Calculations on the orthorhombic WMo2Ge4Si2 (110) surface [Fmm2] (thickness t = 8.0 Å) with r²SCAN+SOC yield a density of states within about 0.2 eV of the Fermi level of 0.451 states/eV per atom.
Calculations on orthorhombic Cs2HgBr [Cmcm] with hybrid DFT (HSE06) yield a density of states within about 0.2 eV of the Fermi level of 0.428 states/eV per atom.